Calculated properties

- Ga2Te3 (I-4), Si_Ga: a hydrogen-like model (on r2SCAN+rVV10's band mass) (remark: a hydrogen-like estimate) Si's donor level below the conduction-band bottom 0.01 eV, defect's deepest level, from the nearer band edge 0.01 eV